Simulation summary

A neutral vacant tellurium site (site 5 of 7) in Hg1 Te7 Zn6 (space group P1, No. 1) (28-atom cell, from the pure elements) was studied in HSE, where its defect formation energy equals 3.31 eV.
The (11-20) surface of BaZnAl2 (space group R-3m) (8.6 Å film) was studied in PBEsol+D3(BJ) (remark: doubtful: it includes the strain energy of another functional's geometry), where its surface energy equals 1.00 J/m².